Simulation summary

Crystal	Symmetry	Case	Theory	Electron work function [eV]
TiTa3Si2	Cmmm	(131) surface	r²SCAN	4.36
Pd4AgHg3(113) surface	P4/mmm, no. 123	-	r²SCAN	4.47
Ba3SiO4	I4/mcm	(100) surface	r²SCAN	2.21
LaRh2P2(111) surface	P4/nmm, no. 129	-	r²SCAN	3.94
Bi2Cu4Sb2O4S5(001) surface	I4/mmm, no. 139	-	r2SCAN+rVV10	6.31
Zr6Pb3C4(0001) surface	P-6m2, no. 187	-	r²SCAN	4.87
gamma-ZrNiH3(011) surface	-	NM calculation	r²SCAN	4.07
PtTl(10-13) surface	P6/mmm, no. 191	-	r2SCAN+rVV10	4.33
K4Nb6O13(001) surface	I4/mmm, no. 139	-	r²SCAN	2.49
Ta2WC3	P-3m1	(10-13) surface	r²SCAN	3.79
η-Mo6Ni6C(100) surface	-	NM calculation	r²SCAN	4.57
Ir2HfIn(211) surface	Fm-3m, no. 225	-	GGA-PBEsol	4.17
CsPt2Te3	Pmmn	(102) surface	r2SCAN+rVV10	3.15
Be3TaN3(10-10) surface	P6_3/mmc, no. 194	-	r²SCAN	3.27
Zr2Co3Al	P63/mmc	(10-10) surface	r²SCAN	3.89
KW3Te3(001) surface	Pnma, no. 62	-	r2SCAN+rVV10	2.92
Ni3Pd2Ga10(01-15) surface	R-3m, no. 166	NM calculation	r²SCAN	4.44
ScTiCo2Si2	P21/m	(100) surface	r²SCAN	3.57
Cu2ZnSiO4	I-42d	(110) surface	r²SCAN	4.82
τ-MnAl	P4/mmm	(110) surface	r²SCAN	4.56
CaHf2ZrN4	P63/mmc	(10-10) surface	r²SCAN	2.57
PdSbO4(100) surface	I4_1md, no. 109	-	r²SCAN	6.49
Hf3Ge(110) surface	I-4, no. 82	-	r²SCAN	3.55
Cu7Au5(221) surface	C2/m, no. 12	-	r²SCAN	4.94
YAu3(010) surface	Pmmn, no. 59	-	r²SCAN	4.13
Mg17Cd12(110) surface	I-43m, no. 217	-	r²SCAN	3.82
CaTi4O6(001) surface	Cmcm, no. 63	-	r²SCAN	2.15
La2Tm3Ru2(101) surface	P-1, no. 2	-	r²SCAN	2.76
ScGeSe3(010) surface	Cmc2_1, no. 36	-	r2SCAN+D4	5.74
MgSb2(011) surface	Immm, no. 71	-	r2SCAN+rVV10	4.61
Sc2V3C4(120) surface	I4/m, no. 87	-	r²SCAN	3.58
ZrRuTe(101) surface	Pnma, no. 62	-	r²SCAN	3.66